Simulation summary

At the DFT-r2SCAN level, Nb3V8S21 in No. 147 shows a volume of 19.1 Å³/atom.
At the DFT-PBEsol level, NaCuO2 in C2/m shows a density of 4.26 g/cm³ and an energy above competing phases of -70 meV/atom.
According to DFT-r2SCAN, Hf3TaC3N in No. 221 has a volume of 11.9 Å³/atom.
According to r²SCAN, for its lowest face, Y7Th2C3N3F6 in No. 8 has a surface energy of 0.33 J/m² and a work function of 2.83 eV.